DFT results

[CHGNet 0.3.0 (machine-learned potential)] Dy2O2Te (I4/mmm), +1.5% biaxial strain in the (001) plane: energy relative to the unstrained structure = 4.422 meV atom⁻¹, average of the two in-plane principal stresses (tension taken as positive) = 2.433 GPa